DFT results

formula & system & method & CQ(⁶⁷Zn) [MHz] & site spin magnetisation (Voronoi-cell integration) [electrons] \\
\hline
OZn & Os(Zn) center, charge +3, spin 1/2, about Cs symmetry, nucleus: Zn with 3 O at 1.89 to 1.97 Å, 3.11 Å from the atom with the most spin & DD-PBE0 on HSE06 geometries & 52.7 & 0.009 \\